| Crystal | Theory | Remark | Relative energy ΔE referenced to monoclinic P21/c bulk [meV per cation] |
|---|---|---|---|
| bulk non-polar orthorhombic (Pbcn) ZrO2 | one-shot HSE06 on r2SCAN+rVV10 orbitals and geometries | not checked against measurements; the Pbcn crystal isn't quite a minimum | 108.6 |